Calculated properties

WC gives Cu5SbTi (space group P4/mmm) a N(E) within ~0.2 eV of E_F of 0.766 states/eV per atom.

HISS predicts that Al2O5Ti (space group Cmcm) (using the Sc2TiO5 cell parameters) has a theoretical min. direct gap of 5.279 eV.